| formula | case | theory | remark | average interfacial W-S bond length (added atoms to substrate) [Å] |
|---|---|---|---|---|
| bcc-W(100) + 1 S adatom/cell | 161 Å² surface cell | DFT (r2SCAN) | the bare face reconstructs in this cell | 2.57 |